First-principles data

According to DFT (PBEsol), molybdenum replacing manganese in L21 Co₂GaMn (sublattice concentration 1/8) has a substitution energy E_sub of 0.28 eV.